Calculated properties

A $\mathrm{Mn_{La}}$ center in hexagonal lanthana (charge -1, spin 5/2, about C3v symmetry, nucleus: La with 7 O at 2.35 to 2.81 Å, 5.52 Å from the atom with the most spin) was studied in r²SCAN on HSE06 geometries (remark: hardly checked against measurements for such a metal; the isotropic part lacks core polarization), where its ¹³⁹La isotropic hyperfine coupling constant equals 0.76 MHz and its lanthanum-139 axial hyperfine parameter b (with A∥ = a + 2b) equals 0.21 MHz.